Simulation summary

Ge2 Hf1 Si2 Zr1 [No. 22] / PBEsol / mean distance from Hf to its 10 nearest neighbours: 2.839 Å